Calculated properties

| compound | symmetry | case | functional | remark | result |
|---|---|---|---|---|---|
| adsorbate-free Nb(110) surface | - | ordered monolayer of the carboxylic acid C9H18O2 (R-COOH → RCOO* + ½ H2, R = octyl) | r2SCAN+rVV10 on rev-vdW-DF2 geometries | not checked against measurements; a small difference, which magnifies errors; at one density or more, a carboxylate has bent over, and binds through its carbon too | differential reaction energy per molecule from 3.72 to 4.34 molecules/nm² (negative = favorable) -3.5 eV; differential reaction energy per molecule from 4.34 to 5.21 molecules/nm² (negative = favorable) -2.9 eV |
| diffusion of the pair of substitutional W and a vacancy on Al sites along the Σ5 (210)[001] symmetric tilt grain boundary in L12 Al3Sc | - | - | DFT-PBEsol | not checked against measurements | energy barrier to migration along [001] 1.41 eV; energy barrier to migration along [1-20] 1.96 eV; lowest activation energy for migration along the boundary minus that in the bulk -0.82 eV; migration barrier in the easiest direction minus the bulk's, plus the segregation energy -2.14 eV |
| single palladium atom on the (111) face of iridium | - | - | r2SCAN+rVV10 | this method missed its lab check on metal adatoms | adatom adsorption energy, E<sub>ads</sub> = E(slab+atom) − E(slab) − E(atom) -4.014 eV |
| NHN adsorbed on Rh(100) | - | - | RPBE//rev-vdW-DF2 | the same calculation in rev-vdW-DF2 missed its lab check | formation energy relative to NH<sub>3</sub>(g) and H<sub>2</sub>(g) 1.62 eV |
| a-In-Ga-O (cation ratio In:Ga = 1:2) | - | O atom (bonded to 1 In and 2 Ga at 1.86 to 2.20 Å), quenched structure 5, no defects | LAK on r2SCAN geometries | such values missed their lab check; a learned potential made the glass | ¹⁷O QCC (C_Q) 3.77 MHz |
| isolated Mo adatom on graphene under 1.5% biaxial tensile strain | - | - | rev-vdW-DF2 | the same calculation in r2SCAN+rVV10 missed its lab check on barriers; the search for paths was incomplete; a lower route may have been missed; a saddle lies slightly off the traced path; assumes that the spin changes freely along the path; functionals disagree on its spin | lowest hopping diffusion barrier 0.315 eV |
| a bilayer of WSiGeN4 (N-Si-N-W-N-Ge-N from the bottom) on WSi2N4 in AbBcBbA AcCbCcA stacking | - | sites lettered from the bottom, anions in capitals, strained to a common lattice | HSE06-D3(BJ) on r2SCAN+rVV10 geometries | not checked against measurements; sensitive to the layer spacing, which this method didn't relax | ΔE relative to AbBcBbA BaAcAaB stacking 125.78 meV per unit cell |
| Si(100)-(2×1), with one H on each dimer atom | - | band of the C-C stretch of CH3 bonded to C (the 3rd highest in wavenumber of 3 such; 2 modes per cell) at the reacting site after the step Si-H* + Mo(NtBu)2(NMe2)2 → Si-Mo(NtBu)2(NMe2)* + HNMe2, 1.2 nm² cell | DFT-PBEsol | not checked against measurements; the product may have lower forms; rough, from few k-points | integrated IR absorption intensity per cell, summed over both in-plane polarisations 25 km/mol |
| borophosphosilicate glass with three B and two P to 14 Si (modelled as Si28B6P4O75) | - | reaction B-O + CH3OH → B-OCH3 + H-O of one molecule with one B-O bond, at one 1.36 Å bond picked as typical, with the attacked B bonded to 3 O, and the leaving O to 1 B and 1 Si at an angle of 124° to the bond, before the molecule comes | r2SCAN+rVV10 | the glass is a bond-switching model | partial charge of the attacked boron from Bader analysis 2.43 e; AIM charge on the departing oxygen atom -1.62 e |
| the aqueous cleavage of the Ge-Ge bond of GeH-Ge at a corner of a ten-atom cage cut from germanium and capped with H, as on a (111) face (a cluster model of germanium) by F⁻ | - | 3 further explicit waters, etchant at 1 mol/L, direct path with no adduct | ωB97M-V/C-PCM//B3LYP-D4 | this method missed its lab check | ΔG<sub>RC</sub> relative to isolated reactants (T = 25 °C) 47.7 kJ mol⁻¹; Gibbs free energy of the intermediate (bond cleaved, new group on the central atom) relative to the separated reactants at 25 °C 127.4 kJ mol⁻¹; G<sub>rel</sub> of the second TS (H transfer and Ge–O bond formation, 25 °C, zero at the isolated reactants) 149.5 kJ mol⁻¹; Gibbs free energy of the product complex relative to the separated reactants at 25 °C 83.6 kJ mol⁻¹ |
| the transition state of the gas-phase ligand exchange SiH(CH2CH3)(CH3)2 + Zn(C2H5)2 → SiH(CH2CH3)2(CH3) + Zn(C2H5)(CH3) | - | singlet path | ωB97X-D3(BJ) | - | Si-C distance (breaking bond) 2.16 Å; Mayer bond order of the breaking Si–C bond 0.63; Zn-C distance (breaking bond) 2.12 Å; Mayer bond order of the breaking Zn–C bond 0.53; length of the developing silicon–carbon bond 2.20 Å; Mayer bond order (MBO) of the Si–C bond being formed 0.56 |
| In-Ga-Zn oxide (amorphous, 1:3:6 metal atomic ratio) | - | Zn atom (bonded to 4 O; 1.85 Å from the defect) at an O vacancy (charge 0; the missing O was bonded to 1 Ga and 3 Zn; nearest metals Ga at 1.4 Å, Zn at 1.7 Å, Zn at 1.8 Å, Zn at 2.5 Å and Zn at 3.5 Å) | DFT-r2SCAN | not checked against measurements; a learned potential made the glass; with the core hole its sign may differ | initial-state ΔBE(Zn 1s) vs. the Zn mean in the defect-free film 0.74 eV; Zn 1s binding energy shift without final-state effects, relative to the same atom in the absence of the defect 0.51 eV |
| a-In-Ga-O (cation ratio In:Ga = 2:1) | - | O atom (bonded to 3 In and 1 Ga; 3.20 Å from the defect) at interstitial H (charge -1; as H on metal; nearest metals In at 2.0 Å, In at 2.0 Å, Ga at 3.0 Å, Ga at 3.2 Å and In at 3.5 Å) | LAK on r2SCAN geometries | such values missed their lab check; a learned potential made the glass; usually not the lowest form at this charge; includes a lasting rearrangement of the glass | ¹⁷O QCC (C_Q) 2.06 MHz |
| germanium interstitial (Ge_i) in the vicinity of the interface between HfO<sub>2</sub>/SiO<sub>2</sub> and Si<sub>0.75</sub>Ge<sub>0.25</sub>(001) coherently strained to silicon | - | 0.3 Å into the Si0.75Ge0.25 from interface 4, the lower (001) face of Si0.75Ge0.25 against SiO2, bonded to 3 Ge + 2 Si at charge +2, bonded to 1 Ge + 1 H + 1 Si at charge -1 | TASK | one site in one model; one charge is only metastable; the same calculation in HSE06 missed its lab check | thermodynamic charge transition level ε(+2/+1) referenced to the Si<sub>0.75</sub>Ge<sub>0.25</sub> valence band maximum -0.29 eV |
| cubic BN (F-43m) containing 2.7×10²¹ cm⁻³ substitutional C on B sites (3.12% site fraction) | - | periodic dopant array, charge state q = 0, cell fixed to the undoped r2SCAN lattice, local symmetry 3m, no SOC | HSE06 on r2SCAN geometries | not checked against measurements | magnetic moment per impurity atom 1 μ_B; site-projected magnetic moment of C 0.44 μ_B; magnetic moment on the atoms neighboring C 0.13 μ_B |
| product complex of the gas-phase reaction Hf(CH3O)(MeCp)2(CH3) + Si(NH2)4 → Hf(CH3O)(MeCp)(CH3)(NH2) + Si(NH2)3(cyclo[C(CH3)CHCHCHCH]) | - | singlet; second reactant: a molecular model of an amino group; surface modeled: silicon nitride | PW6B95-D3(BJ)//ωB97X-D3(BJ) | not checked against measurements | enthalpy relative to the separated reactants at 298 K 55.5 kJ mol⁻¹ |
| reaction Co(Me-amd)2* → Co(Me-amd)* + Me-amd* on Si-terminated CoSi2(111) precovered with 8.1 H per nm² | - | 1.49 nm² cell, Me-amd: N,N'-dimethylacetamidinate | r2SCAN+rVV10//rev-vdW-DF2 | the same calculation in rev-vdW-DF2 missed its lab check on clean surfaces' barriers; the layer has a lower arrangement that the search missed; the saddle has no imaginary mode on a rigid slab; may be bound too weakly, as this method favours another spin | transition-state level on the energy profile, with the gas-phase reactant as zero -3.70 eV |
| bare InP(110) | - | surface In atom (bonded to 3 P, and to O of the adsorbate; 0.5 Å below the adsorbate-free surface's top heavy atom) beside intact adsorbed H2O2, coverage 0.68 per nm² | HSE06 ΔSCF on r2SCAN+rVV10 geometries | its lab check passed, but had no case like this; at best metastable, as a reacted form is lower | In 3d5/2 binding energy shift relative to the substrate peak 0.16 eV |
| a Ge dangling bond (backed by two Ge and one O) with added Cl near the interface of GeO2 on Ge(001) | - | 0.8 Å into the Ge from interface 1 | HISS | one site in one model; the site was built around H, so may be tight; a lower structure may be missing; not checked against measurements | E<sub>b</sub>(Cl) at constant q = 0 (vs. free Cl atom, E<sub>b</sub> > 0 means bound) 2.72 eV; binding energy relative to an isolated Cl atom with the Fermi level at the Ge valence band maximum (positive = bound) 2.65 eV; binding energy relative to an isolated Cl atom with the Fermi level at Ge midgap (positive = bound) 2.72 eV; E<sub>bind</sub> (isolated Cl atom reference, E<sub>F</sub> = E<sub>CBM</sub>(Ge), > 0 if bound) 2.31 eV |
| α-Al2O3 | R-3c | Ga on Al's site next to a vacancy of Al, charge -1, spin 1, about C1 symmetry, nucleus: Al with 6 O at 1.83 to 1.96 Å, 8.25 Å from the atom with the most spin | r2SCAN on HSE06 geometries | the isotropic part lacks core polarization | a<sub>iso</sub>(²⁷Al) -11.6 MHz; ²⁷Al anisotropic hyperfine constant b (A∥ = a + 2b) 0.53 MHz |
| Tl-doped 3C-SiC (F-43m, 7.6×10²⁰ cm⁻³, 1.56% of Si sites substituted) | - | neutral dopants on a regular lattice, r2SCAN cell of the dopant-free crystal, SOC off | LAK on r2SCAN geometries | not checked against measurements; the valence band edge is ill-defined | computed VBM-referenced mean energy of the in-gap impurity band (IB) for majority spin 0.14 eV; computed bottom of the majority-spin impurity band in the band gap, measured from the valence band maximum 0.01 eV; computed top of the majority-spin in-gap impurity band relative to the VBM 0.24 eV; in-gap impurity band filling (majority spin) 100 %; proportion of the impurity-induced majority-spin gap states residing on thallium 13 %; degree of localisation of the majority-spin in-gap impurity band on the atoms neighbouring Tl 29 % |
| V/W<sub>2</sub>N(001) (single adatom, clean surface, tetragonal β-Mo<sub>2</sub>N structure type) | - | - | rev-vdW-DF2 | the same calculation in r2SCAN+rVV10 missed its lab check on metal adatoms; functionals disagree on its spin; the surface is metastable, as it has a lower form; one such structure, met by chance | ΔE<sub>ads</sub> relative to the free atom, after incorporation into or rearrangement of the surface -5.656 eV |
| α-cristobalite SiO<sub>2</sub>(101) with a single-silanol density of 4.9 nm⁻² | - | band of the O-H stretch of OH bonded to Si (one mode per cell) at the reacting site before the step O-SiMe3* + Si2Cl6 → O-Si(SiCl3)Cl2* + SiMe3Cl (earlier: SiMe3(NMe2) binds at O-H and loses NMe2 as HNMe2; SiCl3 = trichlorosilyl), supercell cross-section 1.6 nm² | r2SCAN+rVV10 | not checked against measurements | absolute IR intensity A per cell (E-field perpendicular to the surface) 31 km/mol |
| amorphous HfO2 with 6.7 OH per nm², then modified (added HF: 6.7 per nm²) | - | recoil ejection of H2O from the surface, 1.19 nm² cell at 0 K, H<sub>2</sub>O (no covalent bonds to the surface, H highest) kicked as a whole along the outward normal | DFT-r2SCAN | not checked against measurements; a learned potential made the glass | energy to remove a neutral H<sub>2</sub>O fragment to infinity without any relaxation 1.06 eV |